Computed values

When InPb (Pm-3m) is calculated with r²SCAN, the N(E) within ~0.2 eV of EF is 0.478 states/eV per atom, the avg. Fermi velocity vF is 13.50 10⁵ m/s, the elastic tensor component C11 is 35.34 GPa, the elastic tensor component C12 is 45.48 GPa and the elastic tensor component C44 is 10.13 GPa.
When WVSi4 (Cmmm) is calculated with GGA-PBE, the N(E) within ~0.2 eV of EF is 0.324 states/eV per atom.
We ran GGA-PBEsol on YGe3 (Cmcm) (biaxial ε∥ = -1%, (001) plane) and found that its N(E) within ~0.2 eV of EF is 0.316 states/eV per atom, its strain energy Es is 1.850 meV per atom and its average in-plane stress (tensile positive) is -1.478 GPa.
When TiHfSi4 (Amm2) (biaxial ε∥ = +3%, (001) plane) is calculated with PW91, the N(E) within ~0.2 eV of EF is 0.303 states/eV per atom, the strain energy Es is 24.30 meV per atom and the average in-plane stress (tensile positive) is 7.843 GPa.
When Zr2Hf2C3N (R-3m) is calculated with r²SCAN, the N(E) within ~0.2 eV of EF is 0.158 states/eV per atom.
We ran GGA-PBE on CuInF4 (R-3m) (remark: doubtful) and found that its N(E) within ~0.2 eV of EF is 0.354 states/eV per atom and its electron spin polarization in an energy window around EF is -71.29 %.
When NiPtFe2 (P2/m) is calculated with GGA-PBEsol, the N(E) within ~0.2 eV of EF is 0.889 states/eV per atom, the avg. Fermi velocity vF is 3.102 10⁵ m/s, the electron spin polarization in an energy window around EF is -56.21 % and the highest spin magnetic moment among all atomic sites is 2.849 μ_B.
We ran LDA on VMoS4 (P-6m2) and found that its N(E) within ~0.2 eV of EF is 0.448 states/eV per atom, its electron spin polarization in an energy window around EF is -20.50 % and its highest spin magnetic moment among all atomic sites is 0.371 μ_B.
We ran LDA on NbSn2S5Se (P3m1) and found that its N(E) within ~0.2 eV of EF is 0.293 states/eV per atom.
When WPH (P-6m2) is calculated with r2SCAN+rVV10, the N(E) within ~0.2 eV of EF is 0.254 states/eV per atom.
When Cs2AgAsCl6 (P4/mmm) (on the lattice of Cs2AgSbCl6) is calculated with GGA-PBEsol, the N(E) within ~0.2 eV of EF is 0.150 states/eV per atom.
We ran GGA-PBEsol on CrHf4N5 (I4/m) (biaxial ε∥ = -2%, (001) plane) and found that its N(E) within ~0.2 eV of EF is 0.336 states/eV per atom, its electron spin polarization in an energy window around EF is 2.87 %, its highest spin magnetic moment among all atomic sites is 1.875 μ_B and its average in-plane stress (tensile positive) is -15.83 GPa.
We ran GGA-PBE on strontium (Im-3m) (biaxial ε∥ = +0.8%, (001) plane) and found that its N(E) within ~0.2 eV of EF is 1.149 states/eV per atom.
We ran WC on Mo5W (C2/m) (biaxial ε∥ = +2%, (100) plane) and found that its N(E) within ~0.2 eV of EF is 0.597 states/eV per atom.
When Si7C (Amm2) (under biaxial strain of -3.6% in the (001) plane, other dimensions fixed) is calculated with GGA-PBE, the N(E) within ~0.2 eV of EF is 0.113 states/eV per atom, the strain energy Es is 35.20 meV per atom and the average in-plane stress (tensile positive) is -9.360 GPa.
When PbGe2SnTe5 (P3m1) is calculated with SCAN (remark: doubtful), the N(E) within ~0.2 eV of EF is 0.454 states/eV per atom.